DFT results

Within PBE0, ordered BaSe0.75Te0.25 (I4/mmm) (ε_[110] = -0.5%, uniaxial) is found to have a calculated band gap of 3.3 eV.
AuNaC2 (C2/m) was studied in HSE06, where its calculated band gap equals 1.8 eV.
ZrHfGe2O8 (I-4) was studied in HSE06, where its calculated band gap equals 5.9 eV.
Within PBEsol, BiCo (P63/mmc) is found to have a calculated band gap of 0.0 eV. When BiCo (phase not stated) is measured, the band gap is 0 eV (a metal, no gap).
Pd2LaSrSb2 (P-3m1) was studied in HSE06, where its calculated band gap equals 0.0 eV.
Within GW (G₀W₀@r²SCAN), CaLiN (P42/mmc) is found to have a calculated band gap of 2.1 eV.
Nb4ZnSnC2 (P-6m2) was studied in HSEsol, where its calculated band gap equals 0.0 eV.
Within HISS, AuCuPb2O4 (P4/mmm) (using the Ba2CuAuO4 cell parameters) is found to have a calculated band gap of 0.0 eV.